DFT results

With r2SCAN+U, we obtain for Mn4B2S6O25 in P-3, No. 147 a nearest neighbours (B–O) of 1.35 Å, a nearest neighbours (S–O) of 1.46 Å and a nearest neighbours (Mn–O) of 2.11 Å.